Computed values

quartz (SiO<sub>2</sub>) [P3<sub>2</sub>21], substitutional Mg impurity at the Si site paired with a H interstitial defect, lowest-energy configuration for each charge state
functional: r2SCAN meta-GGA
remark: the supercell may bias an open shell's anisotropy; not checked against measurements
slope of the defect formation energy versus biaxial strain in the (001) plane (tensile positive) for charge state 0: -128 meV/%
strain derivative of the defect formation energy for uniaxial stress along [100] (tensile strain positive), charge state 0, minimum over defect orientations: -84 meV/%
strain derivative of the defect formation energy for uniaxial stress along [100] (tensile strain positive), charge state 0, maximum over defect orientations: -5 meV/%

alpha-Al2O3 [R-3c], Cl on O's site next to Si on Al's site, in its lowest form at each charge
functional: r2SCAN meta-GGA
remark: the supercell may bias an open shell's anisotropy; not checked against measurements
change in formation energy per unit tensile biaxial strain in the (001) plane for charge state -1 with the Fermi level at the valence band maximum: -737 meV/%
dE_f/dε for uniaxial stress ∥ [100] (ε > 0 in tension, q = -1, E<sub>F</sub> = E<sub>VBM</sub>, min. over orientations): -318 meV/%
max. dE_f/dε over orientations (uniaxial stress ∥ [100], tensile ε > 0, q = -1, E<sub>F</sub> = E<sub>VBM</sub>): -208 meV/%